Simulation summary

formula  space group  system  theory  calculated band gap [eV]
Ti$_2$SiGeO$_8$  I$\bar{4}$m2  using the Hf$_2$SiGeO$_8$ cell parameters  DFT-PBEsol  2.30